Calculated properties

Task: estimate the DFT-r2SCAN result for Bi on Si's site in beta-Si3N4 (P63/m) (net spin 0 μB at charge +1 and 1 μB at charge 0) (remark: one charge is never the lowest (negative U); such values missed their lab check).
Answer: relaxation energy in charge state +1, from the equilibrium geometry of charge state 0 0.77 eV, S (q = +1, from the q = 0 geometry) 11, ħω_eff, charge state q = +1, along the +1/0 configuration coordinate 61 meV, relaxation energy in charge state 0, from the equilibrium geometry of charge state +1 0.83 eV, S (q = 0, from the q = +1 geometry) 12 and ħω_eff, charge state q = 0, along the +1/0 configuration coordinate 60 meV